With RPBE//rev-vdW-DF2, we obtain for BOC(CF3)(CHC(CF3)(O))/Rh(111) (remark: the same calculation in rev-vdW-DF2 missed its lab check) a formation energy (against BH3(g), H2O(g), CH4(g), HF(g) and H2(g)) of 9.91 eV.
With rev-vdW-DF2, we obtain for MoBr* on Si-terminated Mo3Si(110) (remark: this method missed its lab check) a formation energy (against Mo(s), HBr(g) and H2(g)) of -0.91 eV.